crystal  space group  case  theory  result
orthorhombic ordered NbAs0.5P0.5  Imm2  +1% axial strain in the [100] direction  MACE-MPA-0 (machine-learned potential)  elastic strain energy 1.333 meV/atom; applied uniaxial stress (σ > 0 for tension) 2.560 GPa
monoclinic NbTaO5  P2/m  under biaxial strain of +2.4% in the (001) plane, other dimensions fixed  PET-MAD-S 1.6 (machine-learned potential)  elastic strain energy 3.116 meV/atom; avg. in-plane stress (+ = tension) 1.241 GPa
tetragonal CdAs2  I4122  under biaxial strain of +2% in the (001) plane, other dimensions fixed  PET-OMAD-S (machine-learned potential)  elastic strain energy 4.814 meV/atom; avg. in-plane stress (+ = tension) 1.486 GPa
alpha-SnCsI3  Pm-3m  +1.2% axial strain in the [111] direction  MACE-MPA-0 (machine-learned potential)  elastic strain energy 0.259 meV/atom; applied uniaxial stress (σ > 0 for tension) 0.140 GPa